r2SCAN+U shifted to the HSE06 gap predicts that MoMg2Li3O6 [C2/m, no. 12] has a long-wavelength index of refraction of 2.03, an optical permittivity ε_opt of 4.13, an index of refraction at 589 nm of 2.22, a Δn (long-wavelength limit) of 0.157, a birefringence at a wavelength of 589 nm of 0.336 and an E_onset (direct absorption, α = 1/μm) of 2.03 eV.
r2SCAN shifted to the HSE06 gap gives Ba3PbS4O16 [Pm, no. 6] a long-wavelength index of refraction of 1.72, an optical permittivity ε_opt of 2.96, an index of refraction at 589 nm of 1.74, a Δn (long-wavelength limit) of 0.020, a birefringence at a wavelength of 589 nm of 0.021 and an Abbe number (νd) of 63.
r2SCAN shifted to the HSE06 gap gives Ag3AsSe3 [R3c, no. 161] a long-wavelength index of refraction of 2.95, an optical permittivity ε_opt of 8.69, an index of refraction at 589 nm of 3.47, a Δn (long-wavelength limit) of 0.273, a birefringence at a wavelength of 589 nm of 0.445 and an E_onset (direct absorption, α = 1/μm) of 1.95 eV.
r2SCAN shifted to the HSE06 gap predicts that ReCuSr2O6 [C2/m, no. 12] has a long-wavelength index of refraction of 3.13, an optical permittivity ε_opt of 9.78, an index of refraction at 589 nm of 2.00, a Δn (long-wavelength limit) of 0.272, a birefringence at a wavelength of 589 nm of 0.569 and an E_onset (direct absorption, α = 1/μm) of 1.08 eV.
r2SCAN+rVV10 shifted to the HSE06 gap predicts that 4H-PbI2 has a long-wavelength index of refraction of 2.46, an optical permittivity ε_opt of 6.04, an index of refraction at 589 nm of 2.65, a Δn (long-wavelength limit) of 0.039, a birefringence at a wavelength of 589 nm of 0.056 and an Abbe number (νd) of 9.8. In the lab, PbI2 (2H, P-3m1) shows an electronic permittivity of 5.9 (along c). In the lab, PbI2 (P-3m1) shows a refractive index of 2.7.
r2SCAN shifted to the HSE06 gap predicts that Y5O4F7 [C2] has a long-wavelength index of refraction of 1.72, an optical permittivity ε_opt of 2.97, an index of refraction at 589 nm of 1.74, a Δn (long-wavelength limit) of 0.032, a birefringence at a wavelength of 589 nm of 0.034 and an Abbe number (νd) of 63.
r2SCAN shifted to the HSE06 gap gives CuNbF6 [P-31c] a long-wavelength index of refraction of 2.11, an optical permittivity ε_opt of 4.46, an index of refraction at 589 nm of 4.28, a Δn (long-wavelength limit) of 0.148, a birefringence at a wavelength of 589 nm of 1.334 and an E_onset (direct absorption, α = 1/μm) of 1.96 eV.
r2SCAN shifted to the HSE06 gap predicts that CaZnO2 [Pna21] has a long-wavelength index of refraction of 1.82, an optical permittivity ε_opt of 3.32, an index of refraction at 589 nm of 1.86, a Δn (long-wavelength limit) of 0.040, a birefringence at a wavelength of 589 nm of 0.043 and an Abbe number (νd) of 29.